Calculated properties

Fe9AlZn2 intermetallic in P-3m1, No. 164 was studied in DFT-PBEsol, where its cell volume per atom equals 11.5 A^3/atom.

Within DFT-r2SCAN, the niobium titanium molybdenum boride NbTi2MoB4 in Amm2, No. 38 (using the NbW2MoB4 cell parameters) is found to have a mean density of states in a window of roughly ±0.2 eV centred on EF of 0.290 states/eV per atom.